DFT results

compound, system, theory, remark, isotropic ⁶⁹Ga hyperfine coupling a [MHz], axial ⁶⁹Ga hyperfine coupling b (A∥ = a + 2b) [MHz]
β-Ga2O3, "selenium incorporated on the oxygen sublattice, charge +1, spin 1/2, on the O site with 3 Ga at a mean 1.91 Å, about C1 symmetry, nucleus: Ga with 4 O at 1.82 to 1.88 Å, 2.99 Å from the atom with the most spin", r2SCAN on HSE06 geometries, this charge is never the stable one; the isotropic part lacks core polarization; in a test radical the isotropic part was over 25% off the all-electron value, -36.4, -0.91
GaN, "defect pair of lithium incorporated on the gallium sublattice and a lithium interstitial defect, charge 0, spin 1/2, about Cs symmetry, nucleus: Ga with 4 N at 1.94 to 1.95 Å, 4.36 Å from the atom with the most spin, mean of 2 alike", DD-PBE0 on HSE06 geometries, the isotropic part lacks core polarization, -11.3, 1.12
GaAs, "defect pair of tin incorporated on the gallium sublattice and a hydrogen interstitial defect, charge +1, spin 1/2, about C3v symmetry, nucleus: Ga with 4 As at 2.45 to 2.47 Å, 6.91 Å from the atom with the most spin, mean of 3 alike", r2SCAN on HSE06 geometries, this charge is never the stable one; the isotropic part lacks core polarization; in a test radical the isotropic part was over 25% off the all-electron value, 14.7, 0.47